Simulation summary

| Compound | Symmetry | System | Method | Remark | Substitution energy [eV] |
|---|---|---|---|---|---|
| wolframite-type scandium tantalate | P2/c, no. 13 | point defect Ca_Sc, substituted fraction x = 1/4 | PET-OMat-S (machine-learned potential) | - | 3.41 |
| NbWS3Se | P3m1 | P substituting for S (site 2 of 3), 1 in 12 | PBE+D3(BJ) | - | 1.79 |
| ordered Ge0.5Si0.5O2 | Cmmm, no. 65 | point defect In_Ge, in-plane biaxial strain of +1.6%, (001)-oriented ({001} in the tetragonal setting), 1 of 4 sites doped | PET-MAD-S 1.6 (machine-learned potential) | - | 3.00 |
| YCuZnP2 | P3m1, no. 156 | point defect Sr_Y, substituted fraction x = 1/6 | LDA | doubtful: it includes the strain energy of another functional's geometry | 1.07 |
| sodium lanthanum oxide | R-3m, no. 166 | point defect Zn_Na, substituted fraction x = 1/7 | PET-OMat-S+D3(BJ) (machine-learned potential) | - | 2.76 |
| ZrVC2 | P4/mmm, no. 123 | point defect P_C (next to 4 V and 2 Zr), substituted fraction x = 1/16 | LDA | - | -0.26 |
| NbWS4 | P-6m2 | Br substituting for S (next to 3 W), 1 in 16 | MACE-MPA-0 (machine-learned potential) | doubtful: it includes the strain energy of another functional's geometry | 1.30 |
| Sc2AlN3 | Immm, no. 71 | point defect Pb_Sc, substituted fraction x = 1/10 | PET-OMAD-S (machine-learned potential) | - | 7.47 |
| Si3GeC4 | P-43m | Sb substituting for Ge, 1 in 4 | PET-OMat-S+D3(BJ) (machine-learned potential) | - | 1.97 |
| TiSiC2 | P3m1, no. 156 | point defect Nb_Ti (site 3 of 4), substituted fraction x = 1/12 | GGA-PBE | doubtful: it includes the strain energy of another functional's geometry | 0.92 |
| 2H-tungsten disulphide | P6_3/mmc, no. 194 | point defect As_S, (0001)-oriented, in-plane biaxial strain of +2.4%, 1 of 16 sites doped | LDA | doubtful: it includes the strain energy of another functional's geometry | 1.98 |
| ordered Cd0.5Zn0.5S | P3m1, no. 156 | point defect Br_S (next to 1 Cd and 3 Zn), substituted fraction x = 1/18 | LDA | doubtful: it includes the strain energy of another functional's geometry | 1.38 |
| rock-salt cesium chloride | Fm-3m, no. 225 | point defect Te_Cl, substituted fraction x = 1/16 | SevenNet-0+D3(BJ) (machine-learned potential) | - | 3.33 |
| Nb4WCN4 | P3m1, no. 156 | point defect P_N (site 2 of 4), substituted fraction x = 1/16 | r²SCAN | doubtful: it includes the strain energy of another functional's geometry | 3.01 |
| alpha-gold monoselenide | - | point defect S_Se (site 1 of 2), substituted fraction x = 1/12 | r²SCAN | doubtful: it includes the strain energy of another functional's geometry | 0.00 |
| PbF2 | Immm | Bi substituting for Pb, under +1.6% of biaxial strain in the (110) plane, 1 in 8 | MACE-MPA-0 (machine-learned potential) | doubtful | 1.17 |
| ordered In0.4Ga0.2Al0.4Sb | Cm, no. 8 | point defect Pb_Al (site 1 of 2), substituted fraction x = 1/6 | RPBE | doubtful: it includes the strain energy of another functional's geometry | 0.68 |
| NbWSe4 | Pmma, no. 51 | point defect As_Se (next to 1 Nb and 2 W), substituted fraction x = 1/16 | PBE+D3(BJ) | - | 1.49 |
| TiSi2O6 | C2, no. 5 | point defect P_O (site 3 of 3), substituted fraction x = 1/24 | BLYP | doubtful: it includes the strain energy of another functional's geometry | 5.90 |
| MoTaS2Se2 | P-6m2, no. 187 | point defect As_S, substituted fraction x = 1/8 | r2SCAN+rVV10 | doubtful: it includes the strain energy of another functional's geometry | 2.47 |
| Hf4CN3 | Pm-3m | S substituting for N, 1 in 12 | MACE-MPA-0 (machine-learned potential) | - | 2.35 |
| TiNb2TaC4 | P2/m, no. 10 | point defect Hf_Ta, substituted fraction x = 1/4 | PET-OMat-S (machine-learned potential) | - | -0.63 |
| Sn4S5Se2Te | Cm | As substituting for Se, 1 in 4 | SevenNet-l3i5 (machine-learned potential) | - | 0.99 |
| AgCdSb | F-43m, no. 216 | point defect S_Sb, substituted fraction x = 1/8 | GGA-PBEsol | doubtful: it includes the strain energy of another functional's geometry | 0.10 |